DFT results

At the MACE-MPA-0 (machine-learned potential) level, Ni5PtGe2Si4 (Pm) shows an atomic volume of 12.6 Å³ per atom.

According to PBEsol, SrZrRu6Si4 (P6/mmm) has a unit-cell edge length a of 5.484 Å, a length of lattice vector c of 7.236 Å, a ρ of 7.909 g/cc, a mean NN distance of 2.516 Å, a minimum first-shell coordination distance d_min of Ru of 2.373 Å and a longest Ru–neighbour distance in the first coordination sphere of 2.742 Å.